Simulation summary

PBE+D3(BJ) predicts that ordered In0.5Al0.5Se (Cm) (-2% uniaxial strain along [100]) has a d_max from In to its first coordination shell of 2.764 Å and a mean strain normal to the load axis of 1.901 %.
PBEsol gives In3AlSb4 (Pmm2) a d_max from In to its first coordination shell of 2.819 Å.
PBEsol predicts that InAl7N8 (Cm) (-0.8% uniaxial strain along [100]) has a d_max from In to its first coordination shell of 2.136 Å and a mean strain normal to the load axis of 0.190 %.
PBE gives intermetallic Ag5InSn2 (Pmm2) (+1.6% biaxial strain in the (010) plane) a d_max from In to its first coordination shell of 3.302 Å and an ε_zz (z normal to the (010) plane) of -2.021 %.